[r2SCAN ΔSCF on r2SCAN+rVV10 geometries] clean m-HfO2(-111), F atom (bonded to 2 Hf of the surface; F-surface Hf 2.11 to 2.14 Å) of the adsorbed product of the step WF5* → WF4* + F* (earlier: WF6 dissociates at its bond to F), coverage 0.76 per nm² (remark: not checked against measurements; the product may have lower forms): F 1s BE shift (reference: F attached to W in WF6 vapor) = -2.95 eV, initial-state term of ΔEB(F 1s) relative to F attached to W in WF6 gas = -1.77 eV, electronic relaxation part of the fluorine 1s XPS shift, referenced to F attached to W in WF6 vapour = -1.18 eV